hybrid DFT (HSE06) gives the (11-20) surface of BaSrNCl (R3m) (7.9 Å film) a calculated lowest direct bandgap of 1.614 eV.
DFT (r2SCAN) predicts that Ni substituting for Li (site 1 of 2) in Li2PbF6 (R3) (1 in 8) (remark: doubtful: the moment doesn't fit the electron count, so bands are partly filled on this k-mesh) has a total magnetization of the cell of 2.481 Bohr magnetons and a maximum spin magnetic moment on a single atom of 1.743 Bohr magnetons.
hybrid DFT (HSE06) predicts that the neutral Si vacancy (V_Si) (site 2 of 4) in Ge₂Si₁₃Sn (P4̄2m) (supercell of 32 atoms) has a calculated energy gap between occupied and unoccupied states of 0.000 eV.
PET-OMat-S (machine-learned potential) gives Ta3Fe8Sn (R3m) a volume per atom of 13.4 Å³/atom.
mBEEF predicts that Mg₃Pd₄Y (P4/mmm) has an average DOS within approximately ±0.4 eV of the Fermi level of 0.375 states/eV per atom.
DFT-PBEsol gives Co₃FeMn₂Pt₄ (Amm2) a volume per atom of 13.1 Å³/atom.
HISS gives the (100) surface of BaCaCdAs2 (Cmc21) (8.8 Å film) a calculated lowest direct bandgap of 1.371 eV.
MACE-MPA-0 (machine-learned potential) gives AgO₂Rb₃STl₂ (P4̄m2) (remark: doubtful: the cell and its end members may not have kept one structure) a mixing energy relative to Rb₅AgO₂S and Tl₅AgO₂S in the P4/mmm structure of -21.23 meV/atom.